We ran r²SCAN+rVV10 on the etch step (*Si)(*SiF)SiF2 + HF(g) → (*SiF)SiF3 + *SiH (HF breaking the Si-Si back bond; once the site has reacted with 1 F2) on Si(110):F (1 F per top Si) (computational cell spanning 1.25 nm² in the surface plane) (remark: its k-points omit Γ, so the gap may be too wide) and found that its highest occupied orbital energy of the initial slab on the absolute vacuum scale is -7.08 eV and its slab conduction band minimum (CBM) including surface states, relative to vacuum, before reaction is -5.07 eV.

We ran CCSD(T)//ωB97X-D3(BJ) on cleavage of the RuO₂–I bond in gas-phase RuO₂I (remark: not checked against measurements; some of this molecule's thresholds have a large triples correction) and found that its bond strength (BDE, 0 K) is 2.28 eV.

We ran HSE06 on r²SCAN geometries on an O atom (bonded to 4 In at 2.10 to 2.32 Å) (the higher in coupling of 2 such) in a-In₂O₃ (pristine, quenched model 3) (remark: such values missed their lab check; a learned potential made the glass) and found that its ¹⁷O C_Q is 2.12 MHz.

When the dissociative attachment process e + MnBr(CO)₄ → Br + Mn(CO)₄⁻ in the gas phase is calculated with PBE0-D3(BJ)//ωB97X-D3(BJ) (remark: not checked against measurements; the double hybrid and the other functionals disagree), the thermochemical reaction threshold ΔE(0 K) is 1.07 eV.

We ran HISS + transition-state theory with r²SCAN prefactors on interstitial H in loosely packed, low-density amorphous InGaZnO₄ (4.75 g/cm³) (realization no. 4 of the 168-atom cell) (remark: a learned potential made the glass; the activation energy is too high, to judge by measurements) and found that its activation energy for defect diffusion (charge +1, 100–400 °C) is 1.50 eV and its log10 D0 (cm²/s), q = +1, 100–400 °C is -1.8.

We ran ωB97M-V//ωB97X-D3(BJ) on dissociative electron attachment to gas-phase HfCl₃(OH) producing HfCl₃⁻ and OH (remark: not checked against measurements) and found that its thermochemical reaction threshold ΔE(0 K) is 4.45 eV.

When brookite TiO₂(100) (Pbca, free-standing slab, 6 cation layers) (Miller indices refer to a 9.2 × 5.4 × 5.1 Å cell, 1 O per 28 Å² cell on each surface replaced by 2 Cl each) is calculated with PBEsol on r²SCAN+rVV10 geometries (remark: not checked against measurements), the surface energy per unit area (mean of both faces, relative to the crystal and free HCl and H2O at 0 K) is 0.64 J m-2, the substitution energy per O replaced with 2 Cl, relative to the clean slab, with HCl as reactant and H₂O as by-product (negative if exothermic) is -0.639 eV and the absolute electrostatic potential energy difference between the vacuum regions on either side of the slab is 0.00 eV.

We ran r²SCAN on r²SCAN+rVV10 geometries on the reaction Si-C + NH3 → Si-NH2 + H-C of one molecule with one Si-C bond in hydrogenated amorphous silicon carbonitride (SiCN:H) with 39% H (modelled as Si36N22C28H54) (at one 1.85 Å bond picked as typical, with the attacked Si bonded to 1 H, 1 N and 2 C, and the leaving C to 1 H and 3 Si at angles of 106°, 110° and 116° to the bond) (remark: the same calculation in r2SCAN+rVV10 missed its lab check on reaction energies; the glass is a bond-switching model) and found that its reaction energy relative to the gas-phase molecule and the pristine glass (negative = exothermic) is 1.33 eV.

When Zn/Hf co-substituted wurtzite AlN with cation-site fractions of 8.33% Zn and 8.33% Hf (stress-free, one Al₄₀Zn₄Hf₄N₄₈ SQS, homogeneous ferroelectric reversal along the path through the layered-hexagonal nonpolar reference) is calculated with r²SCAN+rVV10 (remark: not checked against measurements), the ferroelectric switching barrier is 186.2 meV per formula unit, the energy of the switched state relative to the initial state, with the dopant sites unchanged is 2.0 meV per formula unit and the spontaneous polarization Ps (half the switched charge along c) is 125.5 μC cm⁻².

When Pca21-phase HfO₂ doped with 6.25% Y and 6.25% Sc (cation-site basis) and containing 3.12% compensating O vacancies (O-site basis) (fully relaxed, single Hf₂₈Y₂Sc₂O₆₂ SQS) is calculated with r²SCAN+rVV10, the average clamped static dielectric constant is 21.0, the static k value along the long a-axis at fixed strain is 18.8, the εb at fixed strain (static) is 21.5 and the εcc(0) at fixed strain, c being the polar axis is 22.8.

We ran DFT-r2SCAN on a Ga atom (with a share of the trapped electrons; neighbours O at 1.94, 1.97, 2.01 and 2.02 Å; nearest metal In at 2.77 Å; 4.69 Å from the defect) at interstitial H (charge -1; as a hydroxyl; nearest metals In at 2.6 Å, In at 2.6 Å, Zn at 2.7 Å, In at 2.8 Å and In at 2.8 Å) in amorphous In-Ga-Zn-O (In:Ga:Zn = 4:1:1) (remark: not checked against measurements; a learned potential made the glass; metals trap two of the electrons, and in HSE06 such forms are almost never as stable as charge +1; without the cell's charged background, about 0.2 eV higher per unit of positive charge; with the core hole its sign may differ) and found that its Ga 1s XPS binding energy shift (initial-state approximation) referenced to the mean of all Ga sites in the defect-free film is 0.52 eV and its initial-state Ga 1s core-level binding energy shift relative to the same atom in the defect-free structure is 0.33 eV.

When the gas-phase reaction Al(C2H5)2Br → Al(C2H5) + CH3CH2Br is calculated with r²SCAN-D4//PBE0-D3(BJ) (remark: not checked against measurements), the 298 K enthalpy of reaction is 336.7 kJ mol⁻¹.